Relaxed structures from a DFT study of the reaction SiHCl(g) + H* → SiH2Cl* (insertion in a surface bond) at a surface Si atom on H-covered 3C-SiC(001)-2×1

They can include metastable forms and reference structures, such as a clean host or a free molecule. Learned potentials proposed many of the starting structures, and made any amorphous part.

A slab (C48ClH33Si65), relaxed in r2SCAN+rVV10 with the first 48 atoms held:
147
Lattice="12.311 0 0 0 12.311 0 0 0 25" pbc="T T F"
H 1.539 1.739 6
H 4.617 1.739 6
H 7.694 1.739 6
H 10.772 1.739 6
H 1.539 4.416 6
H 4.617 4.416 6
H 7.694 4.416 6
H 10.772 4.416 6
H 1.539 7.895 6
H 4.617 7.895 6
H 7.694 7.895 6
H 10.772 7.895 6
H 1.539 10.572 6
H 4.617 10.572 6
H 7.694 10.572 6
H 10.772 10.572 6
Si 1.539 1.21 7.393
Si 4.617 1.21 7.393
Si 7.694 1.21 7.393
Si 10.772 1.21 7.393
Si 1.539 4.946 7.393
Si 4.617 4.946 7.393
Si 7.694 4.946 7.393
Si 10.772 4.946 7.393
Si 1.539 7.365 7.393
Si 4.617 7.365 7.393
Si 7.694 7.365 7.393
Si 10.772 7.365 7.393
Si 1.539 11.101 7.393
Si 4.617 11.101 7.393
Si 7.694 11.101 7.393
Si 10.772 11.101 7.393
C 0 1.539 8.399
C 3.078 1.539 8.399
C 6.156 1.539 8.399
C 9.233 1.539 8.399
C 0 4.617 8.399
C 3.078 4.617 8.399
C 6.156 4.617 8.399
C 9.233 4.617 8.399
C 0 7.694 8.399
C 3.078 7.694 8.399
C 6.156 7.694 8.399
C 9.233 7.694 8.399
C 0 10.772 8.399
C 3.078 10.772 8.399
C 6.156 10.772 8.399
C 9.233 10.772 8.399
Si 3.089 0 9.526
Si 6.143 0 9.527
Si 9.246 0 9.527
Si 12.299 0 9.527
Si 3.088 3.077 9.455
Si 6.143 3.077 9.455
Si 9.247 3.077 9.455
Si 12.301 3.077 9.456
Si 3.089 6.156 9.526
Si 6.143 6.156 9.526
Si 9.246 6.157 9.527
Si 12.299 6.156 9.527
Si 3.089 9.233 9.457
Si 6.144 9.233 9.457
Si 9.245 9.233 9.458
Si 12.299 9.233 9.458
C 1.539 3.077 10.533
C 7.694 3.077 10.532
C 1.538 9.233 10.534
C 7.694 9.232 10.537
C 1.539 0 10.575
C 4.615 0.001 10.625
C 7.696 0.001 10.573
C 10.773 -0.001 10.627
C 4.616 3.077 10.584
C 10.774 3.077 10.585
C 1.539 6.156 10.575
C 4.617 6.157 10.628
C 7.694 6.158 10.579
C 10.772 6.157 10.63
C 4.617 9.233 10.586
C 10.771 9.231 10.59
Si 1.539 1.551 11.624
Si 7.695 1.551 11.622
Si 1.539 4.603 11.622
Si 7.701 4.601 11.617
Si 1.538 7.708 11.624
Si 7.697 7.711 11.629
Si 1.539 10.759 11.625
Si 7.695 10.761 11.624
Si 4.616 1.551 11.717
Si 10.773 1.55 11.718
Si 4.612 4.602 11.711
Si 10.778 4.602 11.714
Si 4.612 7.709 11.717
Si 10.772 7.707 11.724
Si 4.617 10.762 11.716
Si 10.772 10.76 11.72
C 6.176 10.769 12.748
C 0.021 1.545 12.759
C 3.058 1.545 12.759
C 6.176 1.548 12.756
C 9.213 1.545 12.758
C 0.023 4.61 12.761
C 3.058 4.609 12.756
C 6.171 4.606 12.754
C 9.218 4.604 12.754
C 0.022 7.7 12.763
C 3.056 7.702 12.757
C 6.169 7.708 12.774
C 9.209 7.701 12.777
C 0.02 10.765 12.76
C 3.059 10.765 12.76
C 9.214 10.765 12.759
Si 6.538 6.157 13.741
Si 0.349 0 13.79
Si 2.731 0 13.791
Si 6.502 -0.001 13.784
Si 8.884 -0.001 13.788
Si 0.35 3.077 13.806
Si 2.731 3.077 13.805
Si 6.506 3.074 13.809
Si 8.887 3.075 13.806
Si 8.908 6.142 13.791
Si 0.354 6.155 13.793
Si 2.74 6.155 13.788
Si 0.349 9.234 13.808
Si 2.731 9.233 13.809
Si 8.875 9.243 13.823
Si 6.504 9.253 13.823
H 3.44 0.001 15.095
H 5.79 -0.001 15.087
H 9.591 0.001 15.094
H 11.949 0 15.094
H 3.449 3.08 15.104
H 5.783 3.076 15.104
H 9.603 3.078 15.106
H 11.944 3.08 15.106
H 5.759 6.022 15.076
H 9.594 6.119 15.105
H 3.479 6.154 15.078
H 11.953 6.153 15.097
H 3.446 9.226 15.109
H 11.94 9.232 15.106
H 5.742 9.308 15.092
H 9.593 9.251 15.121
Si 6.88 6.82 16.267
H 7.249 5.38 16.58
Cl 5.166 7.039 17.485

A slab (C48ClH33Si65), relaxed in r2SCAN+rVV10 with the first 48 atoms held:
147
Lattice="12.311 0 0 0 12.311 0 0 0 25" pbc="T T F"
H 1.539 1.739 6
H 4.617 1.739 6
H 7.694 1.739 6
H 10.772 1.739 6
H 1.539 4.416 6
H 4.617 4.416 6
H 7.694 4.416 6
H 10.772 4.416 6
H 1.539 7.895 6
H 4.617 7.895 6
H 7.694 7.895 6
H 10.772 7.895 6
H 1.539 10.572 6
H 4.617 10.572 6
H 7.694 10.572 6
H 10.772 10.572 6
Si 1.539 1.21 7.393
Si 4.617 1.21 7.393
Si 7.694 1.21 7.393
Si 10.772 1.21 7.393
Si 1.539 4.946 7.393
Si 4.617 4.946 7.393
Si 7.694 4.946 7.393
Si 10.772 4.946 7.393
Si 1.539 7.365 7.393
Si 4.617 7.365 7.393
Si 7.694 7.365 7.393
Si 10.772 7.365 7.393
Si 1.539 11.101 7.393
Si 4.617 11.101 7.393
Si 7.694 11.101 7.393
Si 10.772 11.101 7.393
C 0 1.539 8.399
C 3.078 1.539 8.399
C 6.156 1.539 8.399
C 9.233 1.539 8.399
C 0 4.617 8.399
C 3.078 4.617 8.399
C 6.156 4.617 8.399
C 9.233 4.617 8.399
C 0 7.694 8.399
C 3.078 7.694 8.399
C 6.156 7.694 8.399
C 9.233 7.694 8.399
C 0 10.772 8.399
C 3.078 10.772 8.399
C 6.156 10.772 8.399
C 9.233 10.772 8.399
Si 3.089 0 9.526
Si 6.143 0 9.526
Si 9.246 0 9.526
Si 12.299 0 9.527
Si 3.089 3.078 9.456
Si 6.144 3.078 9.457
Si 9.246 3.078 9.457
Si 12.3 3.077 9.456
Si 3.09 6.156 9.527
Si 6.143 6.155 9.527
Si 9.246 6.155 9.527
Si 12.299 6.155 9.527
Si 3.089 9.233 9.456
Si 6.143 9.233 9.456
Si 9.245 9.233 9.456
Si 12.299 9.234 9.456
C 1.539 3.077 10.533
C 7.694 3.079 10.535
C 1.538 9.234 10.534
C 7.693 9.233 10.534
C 1.539 0 10.575
C 4.615 0 10.626
C 7.695 0 10.572
C 10.773 0 10.627
C 4.617 3.078 10.587
C 10.773 3.077 10.585
C 1.539 6.155 10.575
C 4.617 6.156 10.63
C 7.694 6.155 10.579
C 10.772 6.155 10.629
C 4.616 9.233 10.587
C 10.772 9.233 10.586
Si 1.539 1.552 11.624
Si 7.696 1.55 11.622
Si 1.539 4.603 11.623
Si 7.701 4.602 11.627
Si 1.537 7.708 11.623
Si 7.699 7.71 11.624
Si 1.539 10.759 11.624
Si 7.695 10.761 11.621
Si 4.617 1.551 11.717
Si 10.772 1.55 11.717
Si 4.613 4.603 11.718
Si 10.775 4.601 11.717
Si 4.612 7.708 11.718
Si 10.773 7.708 11.718
Si 4.616 10.761 11.716
Si 10.772 10.76 11.718
C 0.02 1.545 12.759
C 3.059 1.546 12.76
C 6.177 1.545 12.752
C 9.213 1.544 12.756
C 0.022 4.609 12.759
C 3.057 4.609 12.759
C 6.171 4.608 12.77
C 9.22 4.604 12.762
C 0.019 7.701 12.76
C 3.055 7.702 12.758
C 6.17 7.706 12.769
C 9.213 7.704 12.761
C 0.02 10.766 12.759
C 3.058 10.765 12.76
C 6.176 10.769 12.751
C 9.213 10.766 12.758
Si 6.554 6.159 13.748
Si 0.348 0 13.79
Si 2.73 0 13.79
Si 6.503 0.001 13.784
Si 8.885 0.001 13.787
Si 0.348 3.077 13.806
Si 2.729 3.077 13.807
Si 6.506 3.066 13.813
Si 8.887 3.071 13.813
Si 0.347 6.155 13.789
Si 2.728 6.155 13.786
Si 8.91 6.152 13.79
Si 0.347 9.234 13.806
Si 2.728 9.233 13.807
Si 6.505 9.249 13.81
Si 8.883 9.238 13.81
H 3.438 0 15.095
H 5.791 0 15.087
H 9.593 0.001 15.092
H 5.763 3.045 15.094
H 3.444 3.082 15.108
H 9.612 3.057 15.106
H 11.944 3.08 15.106
H 5.668 6.086 15.075
H 3.44 6.158 15.091
H 9.598 6.169 15.099
H 11.949 6.155 15.094
H 3.442 9.228 15.108
H 9.597 9.237 15.112
H 11.939 9.233 15.105
H 5.761 9.275 15.092
H 11.949 12.309 15.094
H 7.199 7.437 16.045
Si 6.175 6.487 16.678
Cl 7.508 4.853 16.933
